Computed values

B2GP-PLYP-D3(BJ)//ωB97X-D3(BJ) gives the gas-phase dissociative electron attachment e⁻ + SiCl(OMe) → Si(OMe)⁻ + Cl (remark: not checked against measurements) a thermochemical threshold at 0 K of 4.20 eV.